compound & case & method & remark & k$_B$ T² d ln k/dT for the reaction from the adsorbed state at 250 °C [eV] & decadic logarithm of the rate coefficient in s⁻¹ for reaction out of the adsorbed state at 250 °C & lg(k$_{rev}$/s⁻¹), T = 250 °C & log10 of the reactive sticking coefficient at 250 °C \\
\hline
methylated a-SiO$_2$ (SiOCH model) with 2.8 Si-CH$_3$ and 1.4 OH per nm² & reaction O-H* + GeCl4 → O-GeCl3* + HCl, surface cell area 1.45 nm², p = 10 Pa & transition-state theory on rev-vdW-DF2//r²SCAN+rVV10 & this method missed its lab check on sticking probabilities; one patch of a glass that a learned potential made; the slab may have a lower form & 0.95 & 2.2 & 3.6 & -10.6 \\